Calculated properties

an isolated pair of neutral C and F atoms (lowest electronic state found, head-on collision, by centre-of-mass energy) was studied in scalar-relativistic MP2 (remark: not checked against measurements), where its apsis of the collision at 1 eV equals 0.929 Å, its apsis of the collision at 3 eV equals 0.899 Å, its apsis of the collision at 10 eV equals 0.827 Å, its apsis of the collision at 30 eV equals 0.714 Å, its apsis of the collision at 100 eV equals 0.557 Å and its apsis of the collision at 300 eV equals 0.4008 Å.

a single gas-phase pair of neutral Co and La atoms (lowest electronic state found, head-on collision, by centre-of-mass energy) was studied in scalar-relativistic r2SCAN (remark: not checked against measurements), where its apsis of the collision at 300 eV equals 0.851 Å, its apsis of the collision at 1000 eV equals 0.628 Å and its apsis of the collision at 3000 eV equals 0.4518 Å.

a single gas-phase pair of neutral Cr and Ba atoms (lowest electronic state found, head-on collision, by centre-of-mass energy) was studied in scalar-relativistic r2SCAN (remark: not checked against measurements), where its apsis of the collision at 1000 eV equals 0.617 Å and its apsis of the collision at 3000 eV equals 0.4419 Å.

a single gas-phase pair of neutral Al and Cs atoms (lowest electronic state found, head-on collision, by centre-of-mass energy) was studied in scalar-relativistic CCSD(T) (remark: not checked against measurements), where its apsis of the collision at 1 eV equals 2.438 Å, its apsis of the collision at 3 eV equals 2.157 Å, its apsis of the collision at 10 eV equals 1.793 Å, its apsis of the collision at 30 eV equals 1.463 Å, its apsis of the collision at 100 eV equals 1.097 Å and its apsis of the collision at 300 eV equals 0.806 Å.

a single gas-phase pair of neutral C and Rb atoms (lowest electronic state found, head-on collision, by centre-of-mass energy) was studied in scalar-relativistic MP2 (remark: not checked against measurements), where its apsis of the collision at 1 eV equals 1.844 Å, its apsis of the collision at 3 eV equals 1.633 Å, its apsis of the collision at 10 eV equals 1.334 Å, its apsis of the collision at 30 eV equals 1.086 Å, its apsis of the collision at 100 eV equals 0.833 Å and its apsis of the collision at 300 eV equals 0.599 Å.

a single gas-phase pair of neutral Rh and Cd atoms (lowest electronic state found, head-on collision, by centre-of-mass energy) was studied in scalar-relativistic MP2 (remark: not checked against measurements), where its apsis of the collision at 1 eV equals 2.030 Å, its apsis of the collision at 3 eV equals 1.911 Å, its apsis of the collision at 10 eV equals 1.709 Å, its apsis of the collision at 30 eV equals 1.474 Å, its apsis of the collision at 100 eV equals 1.198 Å and its apsis of the collision at 300 eV equals 0.942 Å.

Within scalar-relativistic PBE0, a single gas-phase pair of neutral Cr and Y atoms (lowest electronic state found, head-on collision, by centre-of-mass energy) (remark: not checked against measurements) is found to have an apsis of the collision at 1000 eV of 0.578 Å and an apsis of the collision at 3000 eV of 0.3986 Å.

a single gas-phase pair of neutral Na and Lu atoms (lowest electronic state found, head-on collision, by centre-of-mass energy) was studied in scalar-relativistic Hartree-Fock (remark: not checked against measurements), where its apsis of the collision at 1 eV equals 2.467 Å, its apsis of the collision at 3 eV equals 2.050 Å, its apsis of the collision at 10 eV equals 1.630 Å, its apsis of the collision at 30 eV equals 1.304 Å, its apsis of the collision at 100 eV equals 0.982 Å and its apsis of the collision at 300 eV equals 0.733 Å.